Calculated properties

tetragonal LiYO2 (I4_1/amd), (001) face; DFT (r2SCAN); specific surface energy 0.75 J m⁻²
Al2 Ga1 O6 Sc1 (Cm), (40-1) face; DFT (r2SCAN); specific surface energy 1.12 J m⁻²
Br3 Cs1 Sr1 (Pnma), (010) face; DFT (r2SCAN); specific surface energy 0.20 J m⁻²
Rb4KBaMg8Ga8(NO)F48·2H2O (P1), (-111) face; DFT (r2SCAN) (remark: may be polar); specific surface energy 0.70 J m⁻²
Co1 Ga2 Mn3 Ti2 (Pn-3m), (210) face; DFT (r2SCAN); specific surface energy 1.90 J m⁻²
O1 Zr3 (P6_222), (11-21) face; DFT (PBEsol); specific surface energy 1.97 J m⁻²
Ge1 Sn3 (Pmma), (110) face; DFT (r2SCAN); specific surface energy 0.73 J m⁻²
Ag1 F4 Na1 (I4/mcm), (100) face; DFT (r2SCAN); specific surface energy 0.30 J m⁻²
Cr2 O6 Y1 Zr1 (P2_1), (101) face; DFT (r2SCAN); specific surface energy 1.09 J m⁻²
Ac1 Cr1 Ge3 (P6_3/mmc), (20-21) face; DFT (r2SCAN); specific surface energy 0.82 J m⁻²
MnIrGa (P63/mmc), (0001) surface; DFT (r2SCAN); specific surface energy 1.45 J m⁻²
As1 B2 P1 (I-42d), (001) face; DFT (r2SCAN); specific surface energy 2.02 J m⁻²
Ag4 O5 Te1 (I4/m), (101) face; DFT (r2SCAN); specific surface energy 0.67 J m⁻²
Li1 Mn1 P1 (Pnma), (010) face; DFT (r2SCAN); specific surface energy 0.87 J m⁻²
As2 Te3 (Ia-3), (110) face; r2SCAN+D4; specific surface energy 0.36 J m⁻²
Sr2Ca2MnTiGe2O12 (P1), (10-1) surface; DFT (r2SCAN); specific surface energy 1.29 J m⁻²
V12Cu3Ga5N4 (R3), (02-21) surface; DFT (r2SCAN); specific surface energy 2.50 J m⁻²
Al1 Li1 Mn3 O8 (R-3m), (11-23) face; DFT (r2SCAN); specific surface energy 1.44 J m⁻²
Al1 Fe2 Ge1 (I4/mmm), (101) face; DFT (r2SCAN); specific surface energy 1.27 J m⁻²
Ni2P (P-62m), (10-10) surface, no spin; DFT (r2SCAN); specific surface energy 1.31 J m⁻²
NaRaP (P63/mmc), (10-13) surface; DFT (r2SCAN) (remark: perhaps lowered by a distortion); specific surface energy 0.53 J m⁻²
Cr6 Ga4 Pd1 (Cmc2_1), (111) face; DFT (r2SCAN); specific surface energy 1.58 J m⁻²
Ag1 In1 S2 (Pnma), (100) face; DFT (r2SCAN); specific surface energy 0.26 J m⁻²
UTi (P6/mmm), (0001) surface; DFT (r2SCAN); specific surface energy 2.21 J m⁻²